First-principles data

We ran r2SCAN+rVV10 on rhombohedral SiAsTe₃ in R3̄ (at 300 K) and found that its median phonon group velocity (heat-carrying modes, κ_max direction) is 1.6 km/s and its median phonon scattering time for heat-carrying modes in the direction of best heat conduction is 18 ps.